Calculated properties

* intermetallic Ca2MgBi2 in Cmc21: r²SCAN + spin-orbit coupling (remark: The undoped crystal's own electrons and holes change the coefficient by 10 μV/K or more up to 10¹⁸ per cm³ at 300 K, up to 10¹⁹ at 600 K and up to 10¹⁹ at 900 K, and the second set's often at heavier doping and lower temperature too. Those values, of which some even have their sign reversed, hang on the gap, and on giving electrons and holes the same relaxation time. r2SCAN usually makes a gap too narrow. HSE06 gives these bands a gap of 0.20 eV) conductivity-to-relaxation-time ratio (undoped, a direction, 300 K) 0.063 ×10¹⁸ per Ω m s, conductivity-to-relaxation-time ratio (undoped, a direction, 600 K) 0.76 ×10¹⁸ per Ω m s, conductivity-to-relaxation-time ratio (undoped, a direction, 900 K) 2.3 ×10¹⁸ per Ω m s, b-axis electrical conductivity per relaxation time σ/τ of the undoped material at 300 K 0.037 ×10¹⁸ per Ω m s, b-axis electrical conductivity per relaxation time σ/τ of the undoped material at 600 K 0.37 ×10¹⁸ per Ω m s, b-axis electrical conductivity per relaxation time σ/τ of the undoped material at 900 K 1.0 ×10¹⁸ per Ω m s
* thallium thulium sulfide (TlTmS2) in R-3m: r²SCAN + spin-orbit coupling conductivity-to-relaxation-time ratio (undoped, a direction, 900 K) 0.00067 ×10¹⁸ per Ω m s, undoped electrical conductivity over relaxation time along the c axis at 900 K 0.0015 ×10¹⁸ per Ω m s
* strontium calcium zinc phosphide (SrCaZnP2) in Cmc21: HSE06 + spin-orbit coupling conductivity-to-relaxation-time ratio (undoped, a direction, 600 K) 0.00076 ×10¹⁸ per Ω m s, conductivity-to-relaxation-time ratio (undoped, a direction, 900 K) 0.031 ×10¹⁸ per Ω m s, b-axis electrical conductivity per relaxation time σ/τ of the undoped material at 600 K 8.8e-05 ×10¹⁸ per Ω m s, b-axis electrical conductivity per relaxation time σ/τ of the undoped material at 900 K 0.0032 ×10¹⁸ per Ω m s, undoped electrical conductivity over relaxation time along the c axis at 600 K 0.00035 ×10¹⁸ per Ω m s, undoped electrical conductivity over relaxation time along the c axis at 900 K 0.015 ×10¹⁸ per Ω m s
* Ag8SF6 in R-3: HSE06 + spin-orbit coupling ratio of electrical conductivity to relaxation time at 600 K without doping 0.00023 ×10¹⁸ per Ω m s, ratio of electrical conductivity to relaxation time at 900 K without doping 0.014 ×10¹⁸ per Ω m s